At the DFT (r2SCAN) level, an excess Zn atom in non-crystalline TaC (relaxed from the largest voids, site-averaged) (remark: this method missed its lab check; a learned potential made the glass; the glass settled further at some sites; other atoms move most in some hops; single hops understate the barrier to diffusion) shows a migration barrier of the lowest-energy single hop, relative to its starting site of 1.63 eV and a saddle-point energy of the lowest-barrier hop relative to bulk Zn of 1.92 eV.
According to RPBE on r2SCAN geometries, an extra Au atom in amorphous Ta2N (relaxed from the largest voids, mean over sites) (remark: the same calculation in r2SCAN missed its lab check; a learned potential made the glass; other atoms move most in some hops; the glass settled further at some sites; some hops don't start from their lowest state; single hops understate the barrier to diffusion) has a migration barrier of the lowest-energy single hop, relative to its starting site of 1.58 eV and a saddle-point energy of the lowest-barrier hop relative to bulk Au of 1.85 eV.
At the RPBE on r2SCAN geometries level, an excess Mg atom in non-crystalline Ti42C17N41 (relaxed from the largest voids, site-averaged) (remark: the same calculation in r2SCAN missed its lab check; a learned potential made the glass; single hops understate the barrier to diffusion) shows a migration barrier of the lowest-energy single hop, relative to its starting site of 0.85 eV and a saddle-point energy of the lowest-barrier hop relative to bulk Mg of 0.39 eV.
At the DFT (r2SCAN) level, an excess Mo atom in non-crystalline Ru37Ta37N26 (relaxed from the largest voids, site-averaged) (remark: this method missed its lab check; a learned potential made the glass; single hops understate the barrier to diffusion) shows a migration barrier of the lowest-energy single hop, relative to its starting site of 1.29 eV and a saddle-point energy of the lowest-barrier hop relative to bulk Mo of 2.60 eV.
According to DFT (r2SCAN), an excess Ag atom in non-crystalline Ta2N (relaxed from the largest voids, site-averaged) (remark: this method missed its lab check; a learned potential made the glass; other atoms move most in some hops; single hops understate the barrier to diffusion) has a migration barrier of the lowest-energy single hop, relative to its starting site of 2.04 eV and a saddle-point energy of the lowest-barrier hop relative to bulk Ag of 3.25 eV.
At the DFT (r2SCAN) level, an excess Pt atom in non-crystalline WN (relaxed from the largest voids, site-averaged) (remark: this method missed its lab check; a learned potential made the glass; some hops don't start from their lowest state; the glass settled further at some sites; other atoms move most in some hops; single hops understate the barrier to diffusion) shows a migration barrier of the lowest-energy single hop, relative to its starting site of 1.70 eV and a saddle-point energy of the lowest-barrier hop relative to bulk Pt of 2.54 eV.
At the DFT (r2SCAN) level, an excess Ru atom in non-crystalline NbN (relaxed from the largest voids, site-averaged) (remark: this method missed its lab check; a learned potential made the glass; the glass settled further at some sites; single hops understate the barrier to diffusion) shows a migration barrier of the lowest-energy single hop, relative to its starting site of 1.89 eV and a saddle-point energy of the lowest-barrier hop relative to bulk Ru of 2.38 eV.
According to PBEsol on r2SCAN geometries, an excess W atom in non-crystalline Cu50Ta50 (relaxed from the largest voids, site-averaged) (remark: the same calculation in r2SCAN missed its lab check; a learned potential made the glass; single hops understate the barrier to diffusion) has a migration barrier of the lowest-energy single hop, relative to its starting site of 1.26 eV.
At the DFT (r2SCAN) level, an excess Al atom in non-crystalline TaB2 (relaxed from the largest voids, site-averaged) (remark: this method missed its lab check; a learned potential made the glass; other atoms move most in some hops; the glass settled further at some sites; single hops understate the barrier to diffusion) shows a migration barrier of the lowest-energy single hop, relative to its starting site of 2.11 eV and a saddle-point energy of the lowest-barrier hop relative to bulk Al of 2.63 eV.
At the RPBE on r2SCAN geometries level, an excess Li atom in non-crystalline TaN (relaxed from the largest voids, site-averaged) (remark: the same calculation in r2SCAN missed its lab check; a learned potential made the glass; the glass settled further at some sites; single hops understate the barrier to diffusion) shows a migration barrier of the lowest-energy single hop, relative to its starting site of 1.38 eV and a saddle-point energy of the lowest-barrier hop relative to bulk Li of 0.81 eV.
At the PBEsol on r2SCAN geometries level, an excess Al atom in non-crystalline W39Si23N38 (relaxed from the largest voids, site-averaged) (remark: the same calculation in r2SCAN missed its lab check; a learned potential made the glass; the glass settled further at some sites; single hops understate the barrier to diffusion) shows a migration barrier of the lowest-energy single hop, relative to its starting site of 1.27 eV and a saddle-point energy of the lowest-barrier hop relative to bulk Al of 0.30 eV.
According to PBEsol on r2SCAN geometries, an excess W atom in non-crystalline Ta75Si25 (relaxed from the largest voids, site-averaged) (remark: the same calculation in r2SCAN missed its lab check; a learned potential made the glass; single hops understate the barrier to diffusion) has a migration barrier of the lowest-energy single hop, relative to its starting site of 1.34 eV and a saddle-point energy of the lowest-barrier hop relative to bulk W of 2.78 eV.